DFT results

When substitutional P at a site 2.1 Å below the Mo(110) surface is calculated with r²SCAN+rVV10 on rescaled rev-vdW-DF2 geometries (remark: the same calculation in rev-vdW-DF2 missed its lab check on pure metals), the ΔE for host + PH3(g) → host with P in place of one Mo + 3/2 H2(g) + Mo(s) is 0.09 eV and the segregation energy ΔE_seg referenced to a like site 4.4 Å beneath the surface (negative values favour this site) is 0.10 eV. When substitutional Ag at a site 4.7 Å below the Al(111) surface is calculated with rev-vdW-DF2 (remark: this method missed its lab check on pure metals), the substitution energy of Ag for Al relative to bulk Ag and bulk Al is 0.10 eV. We ran r²SCAN+rVV10 on rescaled rev-vdW-DF2 geometries on Si-terminated tetragonal WSi2(112) with one W atom 5.1 Å below the surface replaced by S (S does not stay on-site when relaxed) (remark: the same calculation in rev-vdW-DF2 missed its lab check on pure metals) and found that its energy to replace one tungsten atom with sulfur, using gaseous H2S minus H2 as the source and solid tungsten as the sink is 4.74 eV. When I in place of one Ti atom 1.1 Å below the Si/Ti-terminated Ti5Si3(0001) surface is calculated with RPBE on rescaled rev-vdW-DF2 geometries (remark: the same calculation in rev-vdW-DF2 missed its lab check on pure metals; metastable, as a structure with a displaced host atom lies over 1 eV lower), the formation energy of substitutional I on the Ti site relative to HI(g) − 1/2 H2(g) and Ti(s) is 4.88 eV and the segregation energy ΔE_seg referenced to a like site 3.8 Å beneath the surface (negative values favour this site) is -1.04 eV. When a single Pt_Ru defect on a site 3.9 Å under the stepped (10-15) surface of Ru is calculated with rev-vdW-DF2 (remark: this method missed its lab check on pure metals), the substitution energy of Pt for Ru relative to bulk Pt and bulk Ru is -0.02 eV. We ran r²SCAN+rVV10 on rescaled rev-vdW-DF2 geometries on substitutional Sb at a site 4.6 Å below the Nb(110) surface (remark: the same calculation in rev-vdW-DF2 missed its lab check on pure metals) and found that its ΔE for host + SbH3(g) → host with Sb in place of one Nb + 3/2 H2(g) + Nb(s) is -2.53 eV. When boron incorporated substitutionally at one lattice site 1.7 Å into ferromagnetic nickel from its (100) surface is calculated with RPBE on rescaled rev-vdW-DF2 geometries (remark: the same calculation in rev-vdW-DF2 missed its lab check on pure metals), the substitution energy of B for Ni (B referenced to gas-phase BH3 minus 3/2 H2, Ni to ferromagnetic bulk Ni) is -0.45 eV and the segregation energy ΔE_seg referenced to a like site 5.2 Å beneath the surface (negative values favour this site) is -0.38 eV. When substitutional Ni at a site 1.2 Å below the Rh(110) surface is calculated with BEEF-vdW on rescaled rev-vdW-DF2 geometries (remark: the same calculation in rev-vdW-DF2 missed its lab check on pure metals), the substitution energy relative to bulk Rh and ferromagnetic bulk Ni is 0.14 eV and the segregation energy ΔE_seg referenced to a like site 5.2 Å beneath the surface (negative values favour this site) is 0.00 eV. We ran BEEF-vdW on rescaled rev-vdW-DF2 geometries on S replacing one Ni atom at a depth of 0.7 Å in Ni-terminated δ-Ni2Si(100) (b < a < c setting, S relaxes off-site) (remark: the same calculation in rev-vdW-DF2 missed its lab check on pure metals; the clean slab may be magnetic; run without spin, though it may be magnetic; metastable, as the impurity lies lower away from the site) and found that its S-for-Ni replacement energy (reservoirs: gaseous H2S minus H2, ferromagnetic bulk Ni) is 0.03 eV. We ran BEEF-vdW on rescaled rev-vdW-DF2 geometries on B_Si in CoSi2(111) (Si-terminated, top-plane site) (remark: the same calculation in rev-vdW-DF2 missed its lab check on pure metals; the thin clean slab is slightly more stable with its upper planes slid) and found that its ΔE for host + BH3(g) → host with B in place of one Si + 3/2 H2(g) + Si(s) is 0.32 eV. When the NiSi2(111) slab with one F atom substituted at the Ni site 3.8 Å below its Si-terminated surface (F does not stay on-site when relaxed) is calculated with BEEF-vdW on rescaled rev-vdW-DF2 geometries (remark: the same calculation in rev-vdW-DF2 missed its lab check on pure metals), the substitutional defect formation energy E_f (F source: gaseous HF − ½ H2, Ni sink: ferromagnetic solid Ni) is 3.22 eV. When N in place of one Cu atom 3.5 Å below the Al-terminated θ-CuAl2(001) surface (N relaxes off the site) is calculated with r²SCAN+rVV10 on rescaled rev-vdW-DF2 geometries (remark: the same calculation in rev-vdW-DF2 missed its lab check on pure metals; metastable, as the impurity lies lower away from the site), the ΔE for host + NH3(g) → host with N in place of one Cu + 3/2 H2(g) + Cu(s) is 1.25 eV. When Ag replacing one Rh atom at a depth of 0.8 Å in Si-terminated RhSi(011) (MnP structure) (crystal axes b, a, c in order of increasing length) is calculated with RPBE on rescaled rev-vdW-DF2 geometries (remark: the same calculation in rev-vdW-DF2 missed its lab check on pure metals), the substitution energy of Ag for Rh relative to bulk Ag and bulk Rh is 1.64 eV and the segregation energy ΔE_seg referenced to a like site 3.3 Å beneath the surface (negative values favour this site) is -0.49 eV. When Si-terminated tetragonal MoSi2(112) with one Mo atom 5.0 Å below the surface replaced by Ta is calculated with RPBE on rescaled rev-vdW-DF2 geometries (remark: the same calculation in rev-vdW-DF2 missed its lab check on pure metals), the substitution energy of Ta for Mo relative to bulk Ta and bulk Mo is 0.55 eV. We ran r²SCAN+rVV10 on rescaled rev-vdW-DF2 geometries on substitutional F at a site 3.1 Å below the W(100) surface (F does not stay on-site when relaxed) (remark: the same calculation in rev-vdW-DF2 missed its lab check on pure metals) and found that its formation energy of substitutional F on the W site relative to HF(g) − 1/2 H2(g) and W(s) is 4.66 eV and its segregation energy ΔE_seg referenced to a like site 4.6 Å beneath the surface (negative values favour this site) is -0.54 eV. When Cu_Ta in the outermost atomic layer of Ta(110) is calculated with BEEF-vdW on rescaled rev-vdW-DF2 geometries (remark: the same calculation in rev-vdW-DF2 missed its lab check on pure metals), the substitution energy of Cu for Ta relative to bulk Cu and bulk Ta is 0.00 eV and the segregation energy ΔE_seg referenced to a like site 4.6 Å beneath the surface (negative values favour this site) is -0.70 eV.